Simulation summary

Li4OBrCl (space group Cmcm) was studied in vdW-DF3-opt2, where its ΔE_mix vs. I4/mmm Li4OBr2 and I4/mmm Li4OCl2 equals 5.715 meV per atom.
A neutral Ca vacancy in CaCo2SiGe (space group I4mm) (25-atom cell, from the pure elements) was studied in DFT-HSE06 (remark: doubtful: it includes the strain energy of another functional's geometry), where its E_f equals 3.71 eV.
A nitrogen atom occupying a selenium lattice site (N_Se) in In2Ni3Se2 shandite (on 1 of 8 sublattice sites) was studied in vdW-DF-C09, where its mean density of states in a window of roughly ±0.4 eV centred on EF equals 0.505 states/eV per atom.
The neutral tungsten vacancy (V_W) in RhWNb6 (space group I4/mmm) (32 atoms per supercell) was studied in DFT-PBEsol, where its mean density of states in a window of roughly ±0.4 eV centred on EF equals 0.876 states/eV per atom.
Within DFT-r2SCAN, SrTaNO2 (space group I4cm) is found to have an incompressibility of 144 GPa.
the (1 0 0) ZnHfMg surface (space group P4/nmm) (4.8 Å thick) was studied in optB88-vdW, where its mean density of states in a window of roughly ±0.2 eV centred on EF equals 0.364 states/eV per atom.
Within HLE17, RuLaGe3 (space group I4mm) is found to have a mean density of states in a window of roughly ±0.4 eV centred on EF of 0.629 states/eV per atom.
CoIrTa (space group P63/mmc) was studied in GAM, where its mean density of states in a window of roughly ±0.4 eV centred on EF equals 0.709 states/eV per atom, its isotropic shear modulus μ (Hill approximation) equals 143.9 GPa, its VRH Young's modulus equals 365.7 GPa, its C11 equals 491.0 GPa, its C12 equals 204.2 GPa and its C13 equals 109.3 GPa.
Within HSEsol, a niobium atom occupying a molybdenum lattice site (Nb_Mo) in MoOCl4 (space group I4) (on 1 of 4 sublattice sites) is found to have a calculated largest spacing between adjacent energy levels near the Fermi level of 1.835 eV, a calculated E_LUMO − E_HOMO of 0.318 eV, a net spin magnetization integrated over the cell of 1 μB and a largest atomic spin magnetic moment of 0.213 μB.
A nanosheet of LuH2Br (space group R-3m) (number of layers: 1) was studied in r2SCAN+D3(BJ), where its conduction band minimum below the vacuum level equals 3.00 eV.
Within DFT-PBEsol, S substituting for O in BaCuO6I (space group P312) (4.17% S) is found to have a net spin magnetization integrated over the cell of 8 μB and a largest atomic spin magnetic moment of 0.907 μB.
Within DFT-PBEsol, the (1 1 0) Al3FeSc4 surface (space group P4/mmm) (11.3 Å thick) is found to have a work function Φ of 3.92 eV.
Within r2SCAN+SOC, the (1 1 0) BiAu surface (space group Fm-3m) (6.2 Å thick) is found to have a surface energy per unit area of 0.48 J m-2.
Neutral antisite aluminum on the rhodium sublattice (Al_Rh) (site 1 of 3) in ordered LaRh2Ga1.5Al0.5 (space group P-4m2) (30 atoms per supercell) was studied in r2SCAN+D3(BJ)-ATM, where its mean density of states in a window of roughly ±0.4 eV centred on EF equals 0.585 states/eV per atom.
Within DFT-HSE06, the neutral copper vacancy (V_Cu) (site 2 of 2) in Cu2AgMg (space group I-4m2) (32-atom simulation cell, with respect to the elemental phases) (remark: doubtful: it includes the strain energy of another functional's geometry) is found to have an E_f of 0.68 eV.
A nanosheet of Cu2Ca3O4Br2 (space group I4/mmm) (2L) was studied in rVV10 (remark: doubtful), where its work function Φ equals 5.96 eV.
Within DFT-PBEsol, the (1 1 0) InCrHf2 surface (space group P4/mmm) (11.5 Å thick) is found to have a mean density of states in a window of roughly ±0.2 eV centred on EF of 0.932 states/eV per atom, a spin polarization ratio near the Fermi energy of -16.81 % and a largest atomic spin magnetic moment of 1.528 μB.
Within DFT-PBEsol, the (1 1 0) Mn4WNb5 surface (space group P4/mmm) (4.3 Å thick) is found to have a mean density of states in a window of roughly ±0.2 eV centred on EF of 1.283 states/eV per atom.
The neutral barium vacancy (V_Ba) (14-fold site) in Ba9Ge4O (space group C2/m) (28-atom simulation cell, with respect to the elemental phases) was studied in DFT-r2SCAN, where its E_f equals 2.17 eV.
the (11-20) MoZnN2 surface (space group P63mc) (7.2 Å thick) was studied in HSEsol, where its calculated Eg^dir equals 0.739 eV.
Within vdW-DF3-opt1, the (1 0 1) Ga10NiLa2 surface (space group I4/mmm) (12.7 Å thick) is found to have a mean density of states in a window of roughly ±0.2 eV centred on EF of 0.326 states/eV per atom.
Neutral antisite phosphorus on the gallium sublattice (P_Ga) (site 3 of 8) in ordered GaP0.625As0.375 (space group P3m1) (48 atoms per supercell) was studied in DFT-HSE06, where its calculated E_LUMO − E_HOMO equals 0.559 eV.
the (1 0 0) BiYLa surface (space group P4/nmm) (11.5 Å thick) was studied in BEEF-vdW, where its work function Φ equals 3.34 eV.
Within DFT-HSE06, the (0 1 0) Cd3STe2 surface (space group Imm2) (13.3 Å thick) is found to have a calculated Eg^dir of 1.864 eV.